Simulation summary

At the LAK on r²SCAN geometries level, an O atom (bonded to 3 Ga; 3.67 Å from the defect) at an O vacancy holding one H (charge +1; as H on metal; the missing O was bonded to 3 Ga; nearest metals Ga at 1.7 Å, Ga at 2.0 Å, Ga at 2.0 Å, Ga at 2.9 Å and Ga at 3.1 Å) in amorphous Ga2O3 (remark: such values missed their lab check; a learned potential made the glass; the sign means little, as η is near 1) shows a quadrupole coupling C_Q of ¹⁷O of -2.59 MHz.

At the r²SCAN level, an N vacancy near the Si3N4/Al0.25Ga0.75N interface, polar faces of Al0.25Ga0.75N (1.4 Å into the Al0.25Ga0.75N from interface 1, the metal face, (0001), of Al0.25Ga0.75N against Si3N4, total charge +1, reaction: the N vacancy + H2 → 2 H on its cations) (remark: one path at one site in one model; the start was held apart, and is no minimum; a doubtful saddle; no saddle lies above both ends; only H's modes are counted; not checked against measurements) shows a zero-point correction to the forward barrier (with hydrogen) of 0.000 eV, a zero-point correction to the forward barrier (with deuterium) of 0.000 eV, a zero-point correction to the reverse barrier (with hydrogen) of 0.059 eV, a zero-point correction to the reverse barrier (with deuterium) of 0.042 eV, a zero-point correction to the reaction energy (with hydrogen) of -0.059 eV and a zero-point correction to the reaction energy (with deuterium) of -0.042 eV.

According to LAK on r²SCAN geometries, an In atom (bonded to 5 O; 3.73 Å from the defect) at an O vacancy (charge +2; the missing O was bonded to 1 In, 1 Ga and 1 Zn; nearest metals Ga at 2.1 Å, In at 2.4 Å, Zn at 2.4 Å, Zn at 2.8 Å and In at 3.2 Å) in InGaZnO4 in a low-density amorphous state at 5.24 g/cm³ (remark: such values missed their lab check, which had only other elements; a learned potential made the glass; the sign means little, as η is near 1) has a quadrupole coupling C_Q of ¹¹⁵In of 253 MHz.

According to rev-vdW-DF2, substitutional Pd at a site 4.4 Å below the Ir(111) surface (remark: this method missed its lab check on pure metals) has a substitution energy (Pd taken from solid Pd, Ir returned to solid Ir) of 0.39 eV.